Computed values

Q: What does rev-vdW-DF2//r²SCAN+rVV10 give for the reaction O-H* + MoF6 → O-MoF5* + HF on hydroxylated rutile SnO2(110), with 4.7 terminal OH and 4.7 bridging OH per nm² (1.29 nm² cell) (remark: r2SCAN+rVV10 missed its lab check on barriers; a lower path may exist; a proton moves first, over the path's highest saddle; other bonds change too; sensitive to the slab's thickness)?
A: The transition-state energy (relative to the separated reactants, after a proton's move) is -0.61 eV.

Q: What does HSE06-D3(BJ)//r²SCAN+rVV10 give for the reaction [C4H9S]* + Hf(NMe2)4 → NMe2* + [C4H9S]Hf(NMe2)3 (Hf(NMe2)4 = tetrakis(dimethylamido)hafnium) at a full inhibitor layer of butanethiol (bound by BuSH + NH2* → C4H9S* + NH3; 3.4 per nm²) on (2×1)-reconstructed Si(100) with each dimer capped by one NH₂ and one H (NH₂ groups all on the same side of the row) (1.18 nm² cell) (remark: not checked against measurements)?
A: The transition-state energy (relative to the separated reactants) is 1.52 eV, the activation barrier (from the adsorbed state) is 2.21 eV, the reaction energy (from the separated reactants to the adsorbed products) is -1.01 eV and the reaction energy (from the separated reactants to the separated products) is 0.04 eV.

Q: What does r²SCAN+rVV10 give for the reaction Mo(CO)6 → Mo(CO)5* + CO* at a full inhibitor layer of aniline (bound by aniline → C6H6N* + ½ H2; 4.5 per nm²) on bare TiN(100) (1.78 nm² cell) (remark: not checked against measurements; from a constrained structure, not a true saddle; the inhibitors move aside, over an unknown barrier)?
A: The transition-state energy (relative to the separated reactants) is 3.76 eV, the activation barrier (from the adsorbed state) is 4.09 eV and the shift of the transition-state energy by the inhibitor (inhibited less uninhibited surface, each at its best site) is 4.85 eV.

Task: estimate the optB88-vdW//r²SCAN+rVV10 result for the reaction RuCp2 → C10H9Ru* + H* (by C-H scission; RuCp2 = bis(cyclopentadienyl)ruthenium) on clean (010) surface of orthorhombic NiSi (Pnma, b < a and b < c) (1.13 nm² cell) (remark: r2SCAN+rVV10 missed its lab check on barriers; a higher saddle may lie on the way; crowded by its periodic images; the slab has a lower form).
Answer: transition-state energy (relative to the separated reactants) -0.54 eV

Task: estimate the HSE06-D3(BJ)//r²SCAN+rVV10 result for the reaction O-H* + Y(MeCp)3 → O-Y(MeCp)2* + MeCpH (Y(MeCp)3 = tris(methylcyclopentadienyl)yttrium) at a full inhibitor layer of (dimethylamino)trimethylsilane (bound by SiMe3(NMe2) + H* → SiC3H9* + C2H7N; 2.5 per nm²), less one molecule per cell, on amorphous HfO₂ with 6.7×10¹⁴ OH/cm² (1.19 nm² cell) (remark: not checked against measurements; one patch of a glass that a learned potential made).
Answer: transition-state energy (relative to the separated reactants) 0.12 eV, activation barrier (from the adsorbed state) 1.36 eV, shift of the transition-state energy by the inhibitor (inhibited less uninhibited surface, each at its best site) 1.16 eV, reaction energy (from the separated reactants to the adsorbed products) -0.50 eV and reaction energy (from the separated reactants to the separated products) -1.07 eV

Task: estimate the rev-vdW-DF2//r²SCAN+rVV10 result for the reaction Si(OH)(OtBu)3 → Si(OtBu)3* + OH* (Si(OH)(OtBu)3 = tris(tert-butoxy)(hydroxy)silane) at a full inhibitor layer of aniline (bound by aniline → C6H6N* + ½ H2; 2.6 per nm²) on clean (110) surface of molybdenum (1.54 nm² cell) (remark: not checked against measurements; an unconfirmed saddle; the inhibitors move aside, over an unknown barrier).
Answer: transition-state energy (relative to the separated reactants) 2.41 eV, activation barrier (from the adsorbed state) 3.25 eV and shift of the transition-state energy by the inhibitor (inhibited less uninhibited surface, each at its best site) 3.99 eV

Q: What does optB88-vdW//r²SCAN+rVV10 give for the reaction Al(iBu)3 → Al(iBu)2* + iBu* (Al(iBu)3 = triisobutylaluminium) at a full inhibitor layer of aniline (bound by aniline → C6H6N* + ½ H2; 2.7 per nm²), less one molecule per cell, on clean (110) surface of tungsten (1.48 nm² cell) (remark: not checked against measurements; from a constrained structure, not a true saddle)?
A: The transition-state energy (relative to the separated reactants) is -0.93 eV, the activation barrier (from the adsorbed state) is 0.88 eV and the shift of the transition-state energy by the inhibitor (inhibited less uninhibited surface, each at its best site) is 1.62 eV.

Q: What does optB88-vdW//r²SCAN+rVV10 give for the reaction O-H* + InMe3 → O-InMe2* + CH4 (InMe3 = trimethylindium) at a full inhibitor layer of aniline (bound by aniline + OH* → C6H6N* + H2O; 4.5 per nm²) on amorphous Al2O3 with 7.2 OH per nm² (1.11 nm² cell) (remark: not checked against measurements; one patch of a glass that a learned potential made; the slab has a lower form)?
A: The transition-state energy (relative to the separated reactants) is 0.96 eV, the activation barrier (from the adsorbed state) is 1.52 eV, the shift of the transition-state energy by the inhibitor (inhibited less uninhibited surface, each at its best site) is 1.84 eV, the reaction energy (from the separated reactants to the adsorbed products) is 0.22 eV and the reaction energy (from the separated reactants to the separated products) is -1.51 eV.

Q: What does r²SCAN+rVV10 give for the reaction [C5H7O2]* + Ru(chd)(CO)3 → [C5H7O2]Ru(chd)(CO)2* + CO (Ru(chd)(CO)3 = tricarbonyl(1,3-cyclohexadiene)ruthenium) at a full inhibitor layer of acetylacetone (enol) (bound by Hacac → C5H7O2* + ½ H2; 2.7 per nm²), less one molecule per cell, on clean (111) surface of copper (1.48 nm² cell) (remark: not checked against measurements; from a constrained structure, not a true saddle)?
A: The transition-state energy (relative to the separated reactants) is -0.16 eV and the activation barrier (from the adsorbed state) is 1.14 eV.

Q: What does rev-vdW-DF2//r²SCAN+rVV10 give for the reaction Ru-[C4H10Si]* + HfCl4 → Ru-HfCl3* + [C4H10Si]Cl at a full inhibitor layer of butylsilane (bound by SiH3(nBu) → SiC4H10* + H2; 6.3 per nm²) on clean (0001) surface of ruthenium (1.57 nm² cell) (remark: not checked against measurements; from a constrained structure, not a true saddle; the reference layer relaxed to a lower form)?
A: The transition-state energy (relative to the separated reactants) is 4.64 eV and the activation barrier (from the adsorbed state) is 4.94 eV.

Q: What does rev-vdW-DF2//r²SCAN+rVV10 give for the reaction O-H* + MoCl5 → O-MoCl4* + HCl at a full inhibitor layer of acetic acid (bound by AcOH + OH* → C2H3O2* + H2O; 3.4 per nm²) on OH-terminated a-WO₃ (4.1 OH/nm²) as a model for tungsten native oxide (1.46 nm² cell) (remark: not checked against measurements; an unconfirmed saddle; may be too low, as electrons probably enter the slab's coarsely sampled conduction band; one patch of a glass that a learned potential made)?
A: The transition-state energy (relative to the separated reactants) is 0.85 eV, the activation barrier (from the adsorbed state) is 1.82 eV and the shift of the transition-state energy by the inhibitor (inhibited less uninhibited surface, each at its best site) is 0.95 eV.

Q: What does rev-vdW-DF2//r²SCAN+rVV10 give for the reaction O-H* + MoO2Cl2 → O-MoO2Cl* + HCl at a full inhibitor layer of (dimethylamino)dimethyl(3,3,3-trifluoropropyl)silane (bound by SiMe2(C2H4CF3)(NMe2) + H* → SiC5H10F3* + C2H7N; 2.1 per nm²), less one molecule per cell, on amorphous SiO₂ with 4.1×10¹⁴ OH/cm² (1.45 nm² cell) (remark: not checked against measurements; one patch of a glass that a learned potential made; the slab has a lower form)?
A: The transition-state energy (relative to the separated reactants) is 0.22 eV, the activation barrier (from the adsorbed state) is 0.84 eV, the reaction energy (from the separated reactants to the adsorbed products) is 0.01 eV and the reaction energy (from the separated reactants to the separated products) is 0.02 eV.

Q: What does optB88-vdW//r²SCAN+rVV10 give for the reaction C4H9S* + H2 → BuSH + H* at a full inhibitor layer of butanethiol (bound by BuSH + OH* → C4H9S* + H2O; 5.7 per nm²) on wurtzite CoO(0001) with 5.7 bridging OH per nm² (a model of cobalt's native oxide) (1.40 nm² cell) (remark: r2SCAN+rVV10 missed its lab check on layers' densities and losses; a higher saddle may lie on the way; an unconfirmed saddle; the reference surface relaxed to a lower form; the surface rearranged as it relaxed; this method nearly closes the oxide's gap)?
A: The transition-state energy (relative to the separated reactants) is 1.04 eV.

Q: What does r²SCAN+rVV10 give for the reaction Ru(dmpd)2 → C14H21Ru* + H* (by C-H scission; Ru(dmpd)2 = bis(2,4-dimethylpentadienyl)ruthenium) on bare Pt(111) (1.07 nm² cell) (remark: this method missed its lab check on barriers; a higher saddle may lie on the way; its electronic state is in doubt)?
A: The transition-state energy (relative to the separated reactants) is -1.83 eV.

Q: What does HSE06-D3(BJ)//r²SCAN+rVV10 give for the reaction Si-H* + MoCl5 → Si-Cl* + MoHCl4 on β-Si₃N₄(0001) with a mixed termination of Si-H at 6.0 nm⁻² and NH at 6.0 nm⁻² (1.50 nm² cell) (remark: r2SCAN+rVV10 missed its lab check on barriers)?
A: The transition-state energy (relative to the separated reactants) is -0.08 eV.

Task: estimate the r²SCAN+rVV10 result for the reaction [C5H5N]* + Ru(tmm)(CO)3 → [C5H5N]Ru(tmm)(CO)2* + CO (Ru(tmm)(CO)3 = tricarbonyl(trimethylenemethane)ruthenium) at a full inhibitor layer of pyridine (bound by pyridine → pyridine*; 1.9 per nm²) on disordered RuO2 layer on Ru(0001), with 3.8 OH per nm² (a model of ruthenium's native oxide) (1.57 nm² cell) (remark: not checked against measurements; from a constrained structure, not a true saddle; one patch of a glass that a learned potential made; other bonds change too; the reference layer relaxed to a lower form; the true top may be higher).
Answer: transition-state energy (relative to the separated reactants) 1.84 eV and activation barrier (from the adsorbed state) 2.92 eV